Calculated properties

SevenNet-0 (machine-learned potential) run on Mn3NiSi4 in R3 finished: lowest zone-centre optic mode frequency (negative when imaginary) = 142.1 cm^-1
MACE-MPA-0 (machine-learned potential) run on Ti3GeN2 in P63/mmc, -1.5% biaxial strain in the (11-20) plane finished: V/N = 12 Å³ per atom
HSEsol run on Nb15Co in Cmmm finished: theoretical bandgap energy = 0.0 eV
HSE06 run on Mo4AuGeC2 in P-6m2, -0.8% uniaxial strain parallel to [11-20] finished: D(E) averaged from about 0.2 eV below to about 0.2 eV above E_F = 0.395 states/eV per atom, elastic strain energy = 0.706 meV/atom, uniaxial tensile stress (negative in compression) = -2.211 GPa